Computed values

1. MgNb4VO12 in P1: r2SCAN+U shifted to the HSE06 gap zero-frequency electronic refractive index 2.47, ion-clamped dielectric constant 6.11, RI at 589 nm 2.13, static electronic birefringence 0.062, birefringence Δn at 589 nm 0.231, threshold energy for direct absorption of 1 per micrometer 1.13 eV
2. C12H8CdN2O4S in P-421m: r2SCAN+rVV10 shifted to the HSE06 gap zero-frequency electronic refractive index 1.75, ion-clamped dielectric constant 3.06, RI at 589 nm 1.81, static electronic birefringence 0.402, birefringence Δn at 589 nm 0.485, Abbe no. 16
3. K2PtNp3O12 in R-3m: r2SCAN shifted to the HSE06 gap zero-frequency electronic refractive index 2.19, ion-clamped dielectric constant 4.80, RI at 589 nm 2.32, static electronic birefringence 0.089, birefringence Δn at 589 nm 0.102, threshold energy for direct absorption of 1 per micrometer 2.97 eV
4. LaHoPdSe3 in P21/m: r2SCAN shifted to the HSE06 gap zero-frequency electronic refractive index 3.12, ion-clamped dielectric constant 9.71, RI at 589 nm 3.50, static electronic birefringence 0.136, birefringence Δn at 589 nm 0.498, threshold energy for direct absorption of 1 per micrometer 1.18 eV
5. C18H18O2S2 in P21/c: r2SCAN+rVV10 shifted to the HSE06 gap zero-frequency electronic refractive index 1.82, ion-clamped dielectric constant 3.30, RI at 589 nm 1.87, static electronic birefringence 0.118, birefringence Δn at 589 nm 0.120, Abbe no. 19
6. Rb3Na(CO3)2 in P-3m1: r2SCAN shifted to the HSE06 gap zero-frequency electronic refractive index 1.54, ion-clamped dielectric constant 2.37, RI at 589 nm 1.55, static electronic birefringence 0.102, birefringence Δn at 589 nm 0.108, Abbe no. 66
7. CaGaSiH in P3m1: r2SCAN shifted to the HSE06 gap zero-frequency electronic refractive index 3.53, ion-clamped dielectric constant 12.5, RI at 589 nm 4.67, static electronic birefringence 0.292, birefringence Δn at 589 nm 0.508, threshold energy for direct absorption of 1 per micrometer 1.83 eV
8. PbGaF5 in C2/c: r2SCAN shifted to the HSE06 gap zero-frequency electronic refractive index 1.60, ion-clamped dielectric constant 2.56, RI at 589 nm 1.62, static electronic birefringence 0.023, birefringence Δn at 589 nm 0.023, Abbe no. 47
9. Ag5IF4 in C2/m: r2SCAN shifted to the HSE06 gap zero-frequency electronic refractive index 2.26, ion-clamped dielectric constant 5.12, RI at 589 nm 2.44, static electronic birefringence 0.104, birefringence Δn at 589 nm 0.318, threshold energy for direct absorption of 1 per micrometer 1.92 eV
10. CsRbI2 in P4/mmm: r2SCAN shifted to the HSE06 gap+SOC zero-frequency electronic refractive index 1.83, ion-clamped dielectric constant 3.36, RI at 589 nm 1.88, static electronic birefringence 0.003, birefringence Δn at 589 nm 0.003, Abbe no. 25
11. Bi3SbSe6 in P21/m: r2SCAN shifted to the HSE06 gap+SOC zero-frequency electronic refractive index 4.13, ion-clamped dielectric constant 17.0, RI at 589 nm 4.92, static electronic birefringence 0.454, birefringence Δn at 589 nm 0.581, threshold energy for direct absorption of 1 per micrometer 0.97 eV
12. RbLi(BH4)2 in Cmc21: r2SCAN shifted to the HSE06 gap zero-frequency electronic refractive index 1.56, ion-clamped dielectric constant 2.44, RI at 589 nm 1.58, static electronic birefringence 0.011, birefringence Δn at 589 nm 0.012, Abbe no. 50
13. RbHoSiSe4 in P21/m: r2SCAN+rVV10 shifted to the HSE06 gap zero-frequency electronic refractive index 2.31, ion-clamped dielectric constant 5.34, RI at 589 nm 2.43, static electronic birefringence 0.105, birefringence Δn at 589 nm 0.135, Abbe no. 14
14. KNaRuO4 in P21/m: r2SCAN shifted to the HSE06 gap zero-frequency electronic refractive index 1.86, ion-clamped dielectric constant 3.45, RI at 589 nm 1.94, static electronic birefringence 0.099, birefringence Δn at 589 nm 0.109, threshold energy for direct absorption of 1 per micrometer 2.68 eV
15. CaCuO2 in Cmcm: r2SCAN shifted to the HSE06 gap zero-frequency electronic refractive index 2.16, ion-clamped dielectric constant 4.68, RI at 589 nm 2.29, static electronic birefringence 0.772, birefringence Δn at 589 nm 1.005, threshold energy for direct absorption of 1 per micrometer 3.68 eV
16. C14H12CdO8S in P2/c: r2SCAN+rVV10 shifted to the HSE06 gap zero-frequency electronic refractive index 1.78, ion-clamped dielectric constant 3.15, RI at 589 nm 1.82, static electronic birefringence 0.134, birefringence Δn at 589 nm 0.145, Abbe no. 21
17. PtGeS4 in C2/m: r2SCAN+rVV10 shifted to the HSE06 gap zero-frequency electronic refractive index 3.11, ion-clamped dielectric constant 9.70, RI at 589 nm 3.67, static electronic birefringence 0.359, birefringence Δn at 589 nm 0.536, threshold energy for direct absorption of 1 per micrometer 2.24 eV
18. NaPaN2 in R-3m: r2SCAN shifted to the HSE06 gap zero-frequency electronic refractive index 2.40, ion-clamped dielectric constant 5.76, RI at 589 nm 2.51, static electronic birefringence 0.397, birefringence Δn at 589 nm 0.449, Abbe no. 16
19. PbInCl3 in R-3: r2SCAN shifted to the HSE06 gap+SOC zero-frequency electronic refractive index 2.19, ion-clamped dielectric constant 4.78, RI at 589 nm 2.34, static electronic birefringence 0.085, birefringence Δn at 589 nm 0.151, Abbe no. 7.6
20. LiAc3Cr2O9 in C2: r2SCAN+U shifted to the HSE06 gap zero-frequency electronic refractive index 2.26, ion-clamped dielectric constant 5.12, RI at 589 nm 2.40, static electronic birefringence 0.141, birefringence Δn at 589 nm 0.260, threshold energy for direct absorption of 1 per micrometer 2.65 eV
21. C3H20Cl2N2O5Pt in P-1: r2SCAN+rVV10 shifted to the HSE06 gap zero-frequency electronic refractive index 1.67, ion-clamped dielectric constant 2.78, RI at 589 nm 1.70, static electronic birefringence 0.083, birefringence Δn at 589 nm 0.093, Abbe no. 34
22. Sr4AsCl5 in C2/m: r2SCAN+rVV10 shifted to the HSE06 gap zero-frequency electronic refractive index 1.91, ion-clamped dielectric constant 3.65, RI at 589 nm 2.01, static electronic birefringence 0.029, birefringence Δn at 589 nm 0.051, Abbe no. 11
23. CsRb4CuO2Se in P4/mmm: r2SCAN+rVV10 shifted to the HSE06 gap zero-frequency electronic refractive index 1.79, ion-clamped dielectric constant 3.20, RI at 589 nm 1.86, static electronic birefringence 0.032, birefringence Δn at 589 nm 0.044, threshold energy for direct absorption of 1 per micrometer 2.79 eV
24. AgCrSe2 in R3m: r2SCAN shifted to the HSE06 gap zero-frequency electronic refractive index 3.15, ion-clamped dielectric constant 9.89, RI at 589 nm 4.12, static electronic birefringence 0.018, birefringence Δn at 589 nm 0.082, threshold energy for direct absorption of 1 per micrometer 1.92 eV
25. FrBi2Cl7 in Cmmm: r2SCAN shifted to the HSE06 gap+SOC zero-frequency electronic refractive index 2.21, ion-clamped dielectric constant 4.87, RI at 589 nm 2.68, static electronic birefringence 0.169, birefringence Δn at 589 nm 0.769, threshold energy for direct absorption of 1 per micrometer 2.09 eV
26. C12H8Cl2N4Ni in P21/c: r2SCAN+rVV10 shifted to the HSE06 gap zero-frequency electronic refractive index 1.80, ion-clamped dielectric constant 3.24, RI at 589 nm 1.85, static electronic birefringence 0.346, birefringence Δn at 589 nm 0.384, Abbe no. 22
27. Y5V2O12 in C2/m: r2SCAN+U shifted to the HSE06 gap zero-frequency electronic refractive index 2.25, ion-clamped dielectric constant 5.06, RI at 589 nm 1.52, static electronic birefringence 0.342, birefringence Δn at 589 nm 2.385, threshold energy for direct absorption of 1 per micrometer 1.91 eV
28. Cs3SbS4 in Pnma: r2SCAN+rVV10 shifted to the HSE06 gap zero-frequency electronic refractive index 1.97, ion-clamped dielectric constant 3.87, RI at 589 nm 2.04, static electronic birefringence 0.014, birefringence Δn at 589 nm 0.019, Abbe no. 17
29. La5CuTi2O7S5 in Pnma: r2SCAN shifted to the HSE06 gap zero-frequency electronic refractive index 2.41, ion-clamped dielectric constant 5.82, RI at 589 nm 2.58, static electronic birefringence 0.075, birefringence Δn at 589 nm 0.166, threshold energy for direct absorption of 1 per micrometer 2.59 eV
30. EuCuSF in P4/nmm: r2SCAN shifted to the HSE06 gap zero-frequency electronic refractive index 2.37, ion-clamped dielectric constant 5.60, RI at 589 nm 2.56, static electronic birefringence 0.140, birefringence Δn at 589 nm 0.213, threshold energy for direct absorption of 1 per micrometer 2.54 eV
31. RbLaBeSe3 in Cmcm: r2SCAN+rVV10 shifted to the HSE06 gap zero-frequency electronic refractive index 2.23, ion-clamped dielectric constant 4.95, RI at 589 nm 2.35, static electronic birefringence 0.142, birefringence Δn at 589 nm 0.177, Abbe no. 13
32. C15H14O2 in P-1: r2SCAN+rVV10 shifted to the HSE06 gap zero-frequency electronic refractive index 1.83, ion-clamped dielectric constant 3.34, RI at 589 nm 1.90, static electronic birefringence 0.387, birefringence Δn at 589 nm 0.485, Abbe no. 13